Q: What does HSE give for Hf on La's site next to a vacancy of La in hexagonal La2O3 (P-3m1) (charge -1, spin 1/2, about C1 symmetry, nucleus: Hf with 6 O at 2.07 to 2.15 Å, part of the defect, 3.37 Å from the atom with the most spin) (remark: this charge is never the stable one; not fully relaxed; the isotropic part lacks core polarization)?
A: The isotropic ¹⁷⁷Hf hyperfine coupling a is -13.1 MHz and the axial ¹⁷⁷Hf hyperfine coupling b (A∥ = a + 2b) is 0.82 MHz.

Task: estimate the r²SCAN result for lanthanum interstitial in amorphous Si₄O₅N₂ (charge 0, mean over cells' lowest sites) (remark: a learned potential made the glass).
Answer: net spin moment 1 μB